First-principles data

Compound, Space group, System, Method, Result
Ti4O5, I4/m, "point defect Nb_Ti, 1-in-16 replacement", DFT (r2SCAN), substitution energy E_sub 1.80 eV
Ga9Zr2Y, P4/mmm, "neutral point defect C_i, 24-atom cell, μi = μi(pure element)", DFT (LDA), formation energy E_f 2.02 eV